Calculated properties

## aluminum tantalate (I4<sub>1</sub>md, No. 109)
PBEsol0+SOC results
maximum phonon frequency at Γ (simulation cell): 915.3 cm^-1